Calculated properties

hexagonal LuRbTe₂ in No. 194 | GGA-PBEsol | bulk modulus K 31 GPa
tetragonal Ni₃ZrSr₂Sb₄ in No. 115 | GGA-PBEsol | bulk modulus K 83 GPa
orthorhombic Zr₃GeAs in No. 63 | PET-OMAD-S (machine-learned potential) | bulk modulus K 115 GPa
monoclinic Zr₂LaKO₆ in No. 12 | SevenNet-l3i5+D3(BJ) (machine-learned potential) | bulk modulus K 70 GPa
tetragonal RhRb₅TeO₂ in No. 123 | r²SCAN | bulk modulus K 22 GPa
tetragonal AgZrHfMg in No. 99 | PET-MAD-S 1.6 (machine-learned potential) | bulk modulus K 70 GPa
monoclinic In₂Ba₂O₅ in No. 14 | SevenNet-l3i5 (machine-learned potential) | bulk modulus K 48 GPa
cubic AuScSr₂O₆ in No. 225 | SevenNet-l3i5 (machine-learned potential) | bulk modulus K 131 GPa
hexagonal PdKCsSi₂ in No. 187 | GGA-PBEsol | bulk modulus K 20 GPa
α-Ta₂C | GGA-PBEsol | bulk modulus K 273 GPa
tetragonal SnPt₂Zr in No. 131 | SevenNet-0 (machine-learned potential) (remark: doubtful: it relaxed to a cell whose proportions differ from the given one's by over 8%) | bulk modulus K 133 GPa
orthorhombic AgIn₂Sb in No. 38 | PET-OMat-S (machine-learned potential) | bulk modulus K 39 GPa